Calculated properties

A (11-20) slab of AlBNAs in R3m, #160 (thickness t = 9.8 Å) was studied in LDA, where its electron affinity (EA) equals 4.25 eV.
A 2D sheet of nickel gallium sulfide was studied in PBE, where its electron affinity (EA) equals 4.30 eV.
A (110) slab of zincblende Si0.5Ge0.5 (9.8 Å layer with hydrogen surface passivation) was studied in PBEsol, where its electron affinity (EA) equals 3.51 eV.
A 2D sheet of ordered SnS0.5Se0.5 was studied in PBEsol (remark: doubtful: the k-points may have missed a band edge, or a crossing of bands), where its electron affinity (EA) equals 3.34 eV.
A (11-20) slab of Al3Ga2P4As in R3m, #160 (thickness t = 7.8 Å) was studied in PBEsol, where its electron affinity (EA) equals 4.36 eV.
Within PBEsol, a (11-20) slab of ordered CdS0.5Se0.5 in R-3m, #166 (thickness t = 4.0 Å) is found to have an electron affinity (EA) of 4.33 eV.
Within HSE06@PBE, the (110) surface of AlN in F-43m (13.8 Å film) is found to have an electron affinity (EA) of 2.46 eV. Experiment gives AlN (wurtzite, P63mc) an electron affinity of 1.9 eV (298 K).
Within PBE, a (110) slab of lutetium pyrosilicate in C2/m, #12 (thickness t = 15.9 Å) is found to have an electron affinity (EA) of 2.44 eV.
Within r2SCAN, the (100) surface of HfO2 in Pca21 (10.4 Å film) is found to have an electron affinity (EA) of 2.89 eV. Experiment gives HfO2 (phase not stated) an electron affinity of 2.7 eV.
Within PBE0@PBE, a sheet of PtO2 in P63mc (1 layer) is found to have an electron affinity (EA) of 4.63 eV.
Within HSE06, a 2D sheet of Al2PN is found to have an electron affinity (EA) of 3.25 eV.
A sheet of Bi3Sb3Se8S was studied in LAK, where its electron affinity (EA) equals 4.68 eV.
A (11-20) slab of BiNbLi2O6 in R-3, #148 (thickness t = 5.3 Å) was studied in PBE, where its electron affinity (EA) equals 5.67 eV.
A (110) slab of anatase-type zirconia (thickness t = 4.2 Å) was studied in PBE, where its electron affinity (EA) equals 2.51 eV. As measured, ZrO2 (phase not stated) has an electron affinity of 2.4 eV.
Within PBE0@PBE, a (010) slab of Cd4PbS5 in C2/m, #12 (thickness t = 5.8 Å) (remark: doubtful) is found to have an electron affinity (EA) of 4.32 eV.
Within PBEsol, a (110) slab of sphalerite-type cadmium selenide (thickness t = 8.6 Å) is found to have an electron affinity (EA) of 4.35 eV. In the lab, CdSe (wurtzite, P63mc) shows an electron affinity of 4.95 eV (300 K).
Within LDA+U, a (001) slab of titanium dioxide in Pnma, #62 (thickness t = 18.0 Å) is found to have an electron affinity (EA) of 3.79 eV. In experiments on TiO2 (phase not stated), the electron affinity is 3.9 eV.
Within SCAN, a 2D sheet of ordered WS0.25Se1.75 in Cm, #8 (2 ML) (remark: doubtful) is found to have an electron affinity (EA) of 3.67 eV.
Within HSE06@PBE, the (001) surface of cotunnite-type SrH2 in Pnma (18.0 Å film) is found to have an electron affinity (EA) of 1.01 eV.
Within PBE, a neutral Bi-on-Te antisite (next to 4 Bi and 2 Sb) in a sheet of BiSbSe2Te (20-atom cell) is found to have an electron affinity (EA) of 5.01 eV.
Within LDA, the (100) surface of Al2O3 in Pbcn (7.1 Å film) is found to have an electron affinity (EA) of 2.38 eV. In experiments on Al2O3 (amorphous), the electron affinity is 3 eV.
A (11-20) slab of VTl2CS in P-6m2, #187 (thickness t = 5.2 Å) was studied in r2SCAN, where its electron affinity (EA) equals 3.42 eV.
A (010) slab of ordered Sn0.5Ge0.5N in Ima2, #46 (thickness t = 3.9 Å) was studied in HSE06, where its electron affinity (EA) equals 3.67 eV.
A (010) slab of monoclinic KO3Cl in P2_1/m, #11 (thickness t = 8.4 Å) was studied in r2SCAN, where its electron affinity (EA) equals 1.20 eV.